Simulation summary

At the HSE06 level, Mg on Hf's site next to N on O's site in HfO2 (Pca21) (charge +2, spin 1/2, on the O site with 3 Hf at a mean 2.10 Å, about C1 symmetry, nucleus: Mg with 6 O at 1.93 to 2.36 Å and 1 N at 2.29 Å, part of the defect, 2.29 Å from the atom with the most spin) (remark: the electron may be partly the host's own) shows a quadrupole coupling eQVzz/h of ²⁵Mg of 12.8 MHz, a field-gradient asymmetry η of 0.79, a net spin on the atom (in its Voronoi cell) of 0.004 electrons, a net s spin on the atom (in its PAW sphere) of -0.001 electrons, a net p spin on the atom (in its PAW sphere) of -0.001 electrons and a net d spin on the atom (in its PAW sphere) of 0.001 electrons.